Simulation summary

| formula | system | method | remark | result |
|---|---|---|---|---|
| Mo(321)-mediated dissociation MoO((CH<sub>3</sub>)<sub>3</sub>CN)_ad → Mo((CH<sub>3</sub>)<sub>3</sub>CN)_ad + O_ad | - | rev-vdW-DF2 | this method missed its lab check | activation barrier from the adsorbed reactant 0.92 eV |
| reaction Al(EtCp)Cl2* → Al(EtCp)Cl* + Cl* on Al-terminated RuAl(100) | - | optB88-vdW//rev-vdW-DF2 | the same calculation in rev-vdW-DF2 missed its lab check; the saddle has no imaginary mode on a rigid slab; the top lies below the separated reactants or products | activation barrier from the adsorbed reactant 0.35 eV; energy of the transition state relative to the gas-phase reactant -2.26 eV |
| reaction Al(N(CH3)2)2(EtCp)* → Al(N(CH3)2)(EtCp)* + N(CH3)2* on Al/Ni-terminated NiAl(110) | - | rev-vdW-DF2 | this method missed its lab check | activation barrier from the adsorbed reactant 0.63 eV; energy of the transition state relative to the gas-phase reactant -1.94 eV |
| the reaction cyclo[CCCH2CHCHCCHCH]* → cyclo[CCCHCHCCHCHCH]* + H* on Rh(111) | - | r2SCAN+rVV10//rev-vdW-DF2 | the same calculation in rev-vdW-DF2 missed its lab check; the slab's lower magnetic state isn't used | activation barrier from the adsorbed reactant 0.64 eV |
| Al(CH<sub>3</sub>)<sub>2</sub>BrCl* → Al(CH<sub>3</sub>)BrCl* + CH<sub>3</sub>* on Al-terminated Al<sub>3</sub>Ta(110) | - | r2SCAN+rVV10//rev-vdW-DF2 | the same calculation in rev-vdW-DF2 missed its lab check; only an estimate, as no saddle converged | activation barrier from the adsorbed reactant 0.98 eV |
| the reaction OSiO* → SiO* + O* on Al-terminated θ-CuAl2(001) | - | optB88-vdW//rev-vdW-DF2 | the same calculation in rev-vdW-DF2 missed its lab check; the surface itself rearranges | activation barrier from the adsorbed reactant 0.67 eV |
| AlBrCl<sub>2</sub>* → AlBrCl* + Cl* on Al/Sc-terminated Al<sub>3</sub>Sc(111) | - | RPBE//rev-vdW-DF2 | - | activation barrier from the adsorbed reactant 0.22 eV; energy of the transition state relative to the gas-phase reactant -0.81 eV |
| reaction (EtCp)* → cyclo[C(CHCH3)CHCHCHCH]* + H* on Si-terminated IrSi(011) (axes b < a < c) | - | rev-vdW-DF2 | this method missed its lab check | activation barrier from the adsorbed reactant 0.35 eV |
| reaction Me-amd* → CH3NC(CH3)NCH2* + H* on Ni(111) | Me-amd: N,N'-dimethylacetamidinate | RPBE//rev-vdW-DF2 | - | activation barrier from the adsorbed reactant 0.69 eV |
| reaction cyclo[C(CF3)CHC(CF3)OSiHO]* → SiHOC(CF3)(CHC(CF3)(O))* on Cu(111) | - | RPBE//rev-vdW-DF2 | - | activation barrier from the adsorbed reactant 1.26 eV |
| the reaction cyclo[CH(SiH)CHCHCHCH]* → cyclo[CH(Si)CHCHCHCH]* + H* on Ni/Si-terminated NiSi(010) (axes b < a < c) | - | RPBE//rev-vdW-DF2 | - | activation barrier from the adsorbed reactant 0.64 eV |
| N atom transfer from adsorbed CH<sub>2</sub>N to the Si-terminated (112) surface of tetragonal MoSi<sub>2</sub>, leaving CH<sub>2</sub>* | - | r2SCAN+rVV10//rev-vdW-DF2 | the same calculation in rev-vdW-DF2 missed its lab check; the surface itself rearranges | activation barrier from the adsorbed reactant 0.90 eV |
| bond scission of adsorbed CH<sub>3</sub>CH<sub>2</sub>CH<sub>2</sub>CH<sub>2</sub> that gives CH<sub>3</sub>CH<sub>2</sub>CH<sub>2</sub>CH* and H* on iridium (211) | - | RPBE//rev-vdW-DF2 | - | activation barrier from the adsorbed reactant 0.08 eV |
| dissociation of Si<sub>2</sub>H<sub>6</sub>* into SiH<sub>3</sub>SiH<sub>2</sub>* and H* on the Si-terminated C54 TiSi<sub>2</sub>(111) surface precovered with 8.8 Br atoms/nm² | lateral cell area: 1.36 nm² | r2SCAN+rVV10//rev-vdW-DF2 | the same calculation in rev-vdW-DF2 missed its lab check on clean surfaces' barriers; the surface itself rearranges; the layer has a lower arrangement that the search missed; the search may have missed a lower arrangement of the layer; may include a further rebuilding of the surface; the layer is metastable | activation barrier from the adsorbed reactant 1.64 eV |
| reaction Al(CH3CH(CH3)O)(N(CH3)2)* → Al(CH3CH(CH3)O)* + N(CH3)2* on Al-terminated Al3Ti(110) | - | RPBE//rev-vdW-DF2 | - | activation barrier from the adsorbed reactant 0.92 eV |
| SiHN(C(CH<sub>3</sub>)(NCH(CH<sub>3</sub>)<sub>2</sub>))(CH(CH<sub>3</sub>)<sub>2</sub>)* → iPr-amd* + SiH* on the Ni-terminated δ-Ni<sub>2</sub>Si(100) surface (axes b < a < c) | iPr-amd: N,N'-diisopropylacetamidinate | optB88-vdW//rev-vdW-DF2 | the same calculation in rev-vdW-DF2 missed its lab check | activation barrier from the adsorbed reactant 0.77 eV |
| bond scission of adsorbed CH<sub>3</sub>C(C)CHC(CH<sub>2</sub>)CH<sub>2</sub> that gives CH<sub>3</sub>C(C)CC(CH<sub>2</sub>)CH<sub>2</sub>* and H* on ruthenium (10-15) | - | RPBE//rev-vdW-DF2 | - | activation barrier from the adsorbed reactant 0.85 eV |
| SiH<sub>3</sub>Cl* → SiH<sub>2</sub>Cl* + H* on the Si-terminated Mo<sub>3</sub>Si(110) surface | - | RPBE//rev-vdW-DF2 | the top lies below the separated reactants or products | activation barrier from the adsorbed reactant 0.16 eV; energy of the transition state relative to the gas-phase reactant -0.73 eV |
| bond scission of adsorbed CH<sub>2</sub>N that gives CH<sub>2</sub>* and N* on cobalt (0001) | - | optB88-vdW//rev-vdW-DF2 | the same calculation in rev-vdW-DF2 missed its lab check | activation barrier from the adsorbed reactant 1.41 eV |
| decomposition of surface-bound SiClCH₃ to surface-bound CH₃ and SiCl on silicon-terminated NbSi₂(101̄2) | - | r2SCAN+rVV10//rev-vdW-DF2 | the same calculation in rev-vdW-DF2 missed its lab check; the surface itself rearranges | activation barrier from the adsorbed reactant 1.02 eV |
| N(CH<sub>3</sub>)<sub>2</sub>* → CH<sub>3</sub>NCH<sub>2</sub>* + H* on Al/Co-terminated CoAl(110) | - | RPBE//rev-vdW-DF2 | - | activation barrier from the adsorbed reactant 0.38 eV |
| reaction Ti(N(CH3)2)2(NH3)Cl* → Ti(N(CH3)2)2(NH3)* + Cl* on N/Ti-terminated TiN(100) | - | RPBE//rev-vdW-DF2 | - | activation barrier from the adsorbed reactant 0.62 eV |
| reaction CH<sub>2</sub>CHCH<sub>2</sub>(a) → CH<sub>2</sub>CCH<sub>2</sub>(a) + H(a) on RhSi(011) in the MnP structure with Si termination (axes b < a < c) | - | r2SCAN+rVV10//rev-vdW-DF2 | the same calculation in rev-vdW-DF2 missed its lab check | activation barrier from the adsorbed reactant 1.33 eV |
| CH<sub>3</sub>C(CH<sub>2</sub>)NH<sub>2</sub>* → CH<sub>2</sub>C(CH<sub>2</sub>)NH<sub>2</sub>* + H* on the Mo/N-terminated β-Mo<sub>2</sub>N(001) surface | - | r2SCAN+rVV10//rev-vdW-DF2 | the same calculation in rev-vdW-DF2 missed its lab check | activation barrier from the adsorbed reactant 0.54 eV; energy of the transition state relative to the gas-phase reactant -1.86 eV |